Computed values

compound; symmetry; case; functional; remark; result
HfNb5; Cmmm; -; GGA-PBEsol; -; compression modulus 165 GPa
Sc4As3Te; Cmmm; -; LAK; -; near-Fermi-level density of states (DOS, window half-width ≈ 0.2 eV) 0.269 states/eV per atom
Nb10SnPb; C2/m; under uniaxial strain of -2.25% in the [100] direction; GGA-PBEsol; without LO-TO splitting; highest-frequency Γ mode without LO–TO splitting 256 1/cm
Mg2Zn2S3Se; Pm; under uniaxial strain of +0.8% in the [010] direction; PBEsol+D3(BJ); -; atomic volume 21.1 Å³/atom
Ti2Nb3N5; P-6m2; -; PET-OMat-S (machine-learned potential); without LO-TO splitting; highest-frequency Γ mode without LO–TO splitting 642 1/cm
Rb2GeF2Cl4; C2/m; -; r²SCAN+SOC; doubtful; mh* (harmonic average over directions) 1.605 m_e
TaRhAu2; P4/mmm; -; r²SCAN+rVV10+SOC; -; atomic volume 16.1 Å³/atom
SrAgSi3; I4mm; +2.4% biaxial strain in the (110) plane, other dimensions held; HSE; -; "near-Fermi-level density of states (DOS, window half-width ≈ 0.2 eV) 0.193 states/eV per atom; total energy per atom referenced to zero strain 11.42 meV atom⁻¹; average of the two in-plane principal stresses (tension taken as positive) 3.643 GPa"
SrZrP2O8; P-3m1; -; GGA-PBEsol; -; compression modulus 75 GPa
Sr4O3F2; C2/m; -; GGA-PBEsol; -; E_form -3.12 eV atom⁻¹
HgPbSe2; P-4m2; -; PET-OMAD-S (machine-learned potential); -; atomic volume 33.5 Å³/atom
BaSr2CaTe4; P2/m; +1% biaxial strain in the (100) plane, other dimensions held; r²SCAN; -; "lowest optical phonon frequency at Γ (imaginary shown as negative) 48.50 1/cm; ⟨ε∞⟩ 5.427; orientationally averaged refractive index in the long-wavelength limit 2.330"